crystal	symmetry	system	method	remark	result
orthorhombic BaCuF2O2Sr	Cmcm	-	DFT (r2SCAN)	-	density 5.456 g/cm³; mean distance to the nearest neighbour 2.304 Å; lattice constant a 5.711 Å; lattice constant c 5.673 Å; mean distance from the Ba site to its 8 nearest neighbours 2.657 Å
tetragonal Co3Ga6Ni2Rh	I4/mmm	+3% equibiaxial strain in (110), other strain components zero	DFT (PBEsol)	-	density of states within about 0.4 eV of the Fermi level 0.604 states/eV per atom; spin polarisation near the Fermi level -6.49 %; largest spin moment on one atom 0.595 μB; energy relative to the unstrained cell 24.89 meV/atom; mean in-plane stress, positive in tension 10.20 GPa
orthorhombic ordered SnPb3Se3Te0.5S0.5	Imm2	-	vdW-DF-cx	doubtful: it includes the strain energy of another functional's geometry	formation energy -0.51 eV per atom
Ti2Fe2Ir2SnAl	P-4m2	-3% uniaxial strain along [110]	hybrid DFT (HSE06)	-	density of states within about 0.2 eV of the Fermi level 0.115 states/eV per atom; spin polarisation near the Fermi level 87.44 %; largest spin moment on one atom 1.071 μB; uniaxial stress, positive in tension -9.650 GPa
trigonal C4Hf2TaV3	P-3m1	-	mBEEF	-	volume 12.5 Å³ per atom
trigonal MgN2Zr	P3m1	-	DFT (r2SCAN)	-	electron effective mass 0.84 electron masses
cubic MoNiW2	Fm-3m	same cell size and shape as Ti2MoNi	hybrid DFT (HSE06)	-	calculated band gap 0.00 eV
orthorhombic ordered Ru2Si0.5Ge0.5	Pmn21	-	LAK	-	density of states within about 0.4 eV of the Fermi level 0.763 states/eV per atom
rhombohedral AlAs3Ga4N2	R3m	-	mBEEF	doubtful: it includes the strain energy of another functional's geometry	formation energy -0.27 eV per atom
hexagonal Ag3Sr	P63/mmc	-	DFT (LDA)	-	volume 22.4 Å³ per atom
monoclinic ordered Hf1.5Ti0.5O	C2/m	-	SevenNet-0 (machine-learned potential)	without LO-TO splitting	highest zone-center phonon 360 cm⁻¹
hexagonal GePdTi	P-62m	uniaxial [0001] strain of +2.4%, laterally clamped	hybrid DFT (HSE06)	-	density of states within about 0.2 eV of the Fermi level 0.274 states/eV per atom; energy relative to the unstrained cell 5.907 meV/atom; uniaxial stress, positive in tension 4.917 GPa
Lu3CP	Cmcm	-	hybrid DFT (HSE06)	without LO-TO splitting	highest zone-center phonon 453 cm⁻¹
orthorhombic Co3Fe3Pt2	Pmm2	-	DFT (r2SCAN)	doubtful: it includes the strain energy of another functional's geometry	formation energy -0.08 eV per atom
monoclinic ordered In0.75Al0.25P0.5Sb0.5	C2	-	PET-MAD-S 1.6+D3(BJ) (machine-learned potential)	-	bulk modulus 57 GPa
tetragonal AuNi9Pb2	P4/mmm	-	SevenNet-l3i5 (machine-learned potential)	without LO-TO splitting	highest zone-center phonon 234 cm⁻¹
monoclinic S4ScTa	P2/m	-	rVV10	-	bulk modulus 40 GPa
CsInVCl6	P312	spins up-up-down-down	hybrid DFT (HSE06)	-	largest spin moment on one atom 2.616 μB; energy relative to the parallel start -0.007 meV per V atom
trigonal S6Sn3Te2Ti	P3m1	-	r²SCAN+D3(BJ)	-	lattice constant a 3.694 Å; lattice constant c 24.55 Å; density 4.874 g/cm³; mean distance to the nearest neighbour 2.598 Å
cubic Hf4MnTa4Ti7	P-43m	-	OFR2	-	volume 17.7 Å³ per atom
Pb2ZrSnO6	Pm	+1.5% biaxial strain in the (001) plane, other dimensions held	DFT (r2SCAN)	-	mean distance to the nearest neighbour 2.113 Å; shortest distance from O to its first shell of neighbours 2.011 Å; longest distance from O to its first shell of neighbours 2.230 Å
tetragonal Co5P2Y2	P4/mmm	-	DFT (PBEsol)	-	density of states within about 0.2 eV of the Fermi level 0.645 states/eV per atom; spin polarisation near the Fermi level -29.46 %; largest spin moment on one atom 0.439 μB; magnetocrystalline anisotropy (positive for an easy axis) -0.023 meV/atom; magnetocrystalline anisotropy per volume (positive for an easy axis) -0.278 MJ/m³; orbital moment of the most magnetic element 0.008 μB
orthorhombic BGaMn	Cmmm	-	r²SCAN+rVV10	-	density of states within about 0.2 eV of the Fermi level 0.365 states/eV per atom
Ba3Lu2O6	I4/mmm	-	DFT (r2SCAN)	-	hole mass (harmonic mean over directions) 1.522 m_e; median energy of the optical transitions 8.694 eV